crystal; symmetry; case; method; remark; result
TiZr5O6; P-6; -; rSCAN; doubtful: it includes the strain energy of another functional's geometry; enthalpy of formation -2.93 eV atom⁻¹
Al2BP2As; P3m1; -; GGA-PBEsol; -; calculated direct band gap 1.203 eV
ordered Cd0.75Hg0.25S; Amm2; -; GLLB-SC; -; calculated direct band gap 1.552 eV
Y4Te3Se3S; C2; -; GGA-PBEsol; doubtful; mh* (harmonic average over directions) 0.590 m₀
Al4Pd2Zn; Cmmm; -; HSE; -; average DOS within approximately ±0.2 eV of the Fermi level 0.172 states/eV per atom
Hg2CuBS4; I-4; -; PET-OMat-S (machine-learned potential); without LO-TO splitting; ω_max(Γ) 586 cm⁻¹
ZnPd2Sc3; P4/mmm; -; GGA-PBEsol; -; lowest optical-branch frequency at the BZ center (negative for an imaginary mode) 87.24 cm⁻¹
ordered SrS0.2Se0.8; I4/mmm; under 4 GPa pressure; MACE-MPA-0 (machine-learned potential); -; atomic volume 28.3 Å^3/atom
TaRuPt4; F-43m; -; GGA-PBEsol; -; atomic volume 15.8 Å^3/atom
W3Ti2C2N3; P3m1; -; HSE; -; enthalpy of formation -0.65 eV atom⁻¹
NbTi5C3; P31m; -; GGA-PBEsol; -; lowest optical-branch frequency at the BZ center (negative for an imaginary mode) 206.7 cm⁻¹
W; Pm-3n; -0.5% uniaxial strain along [110]; HSE; -; lowest optical-branch frequency at the BZ center (negative for an imaginary mode) 99.76 cm⁻¹
AgRuMo; I4mm; -; PET-OMAD-S (machine-learned potential); -; "elastic modulus C44 87.85 GPa; νH 0.345; vL (polycrystal) 4.583 km/s; S-wave velocity of the polycrystalline material 2.232 km/s; Debye characteristic temperature from elastic data 300.2 K"
Sn2PbSe3; P-3m1; -; r²SCAN; -; "elastic modulus C44 46.64 GPa; νH 0.250; vL (polycrystal) 3.722 km/s; S-wave velocity of the polycrystalline material 2.148 km/s; Debye characteristic temperature from elastic data 233.8 K"
ZnZr3; Pm-3m; -; GGA-PBEsol; -; "isotropically averaged Drude plasma energy 3.887 eV; directionally averaged resistivity–mean free path product 13.64 10⁻¹⁶ Ω m²; νH 0.293; vL (polycrystal) 4.861 km/s; S-wave velocity of the polycrystalline material 2.629 km/s; Debye characteristic temperature from elastic data 323.4 K"
CuNiRu; P3m1; -; GGA-PBEsol; -; Debye characteristic temperature from elastic data 448.2 K
PbBaC4N4S4; C2; -; GGA-PBEsol; doubtful; mh* (harmonic average over directions) 1.303 m₀
Ru3IrSr8; Pm-3m; -; PET-OMat-S (machine-learned potential); -; Debye characteristic temperature from elastic data 179.3 K
Ti3Ir2Pt; P4/mmm; -1.2% biaxial strain in the (001) plane; HISS+SOC; -; calculated band gap 0.00 eV
ordered Mg0.5Zn0.5O; R-3m; -0.8% strain applied along the [0001] axis; r²SCAN; -; "a-axis length 3.002 Å; unit cell dimension c 29.12 Å; ρ 5.335 g cm⁻³; average nearest-neighbor distance 2.107 Å; distance from magnesium to the closest atom in its first coordination shell 2.091 Å; longest Mg–neighbour distance in the first coordination sphere 2.108 Å"
β-TeO3; -; -; r2SCAN+D3(BJ); -; calculated direct band gap 2.047 eV
TiAg2BeS4; I-42m; -; GGA-PBEsol; -; "elastic modulus C13 67.14 GPa; elastic modulus C33 93.41 GPa; elastic modulus C44 12.38 GPa; νH 0.412; vL (polycrystal) 4.741 km/s; S-wave velocity of the polycrystalline material 1.830 km/s"
ordered Sc0.75Ga0.25N; I4/mmm; under 10 GPa pressure; HSE12s; -; calculated direct band gap 1.733 eV
W2MoH3; Cmcm; -; GGA-PBEsol; -; "average DOS within approximately ±0.4 eV of the Fermi level 0.401 states/eV per atom; Hill-averaged shear modulus GH 169.7 GPa; Hill-averaged Young's modulus 429.2 GPa; highest zone-center phonon frequency of the computed cell 1072 cm⁻¹; excess enthalpy over a mechanical mixture of P63/mmc WH and P63/mmc MoH -1.680 meV per atom; νH 0.264"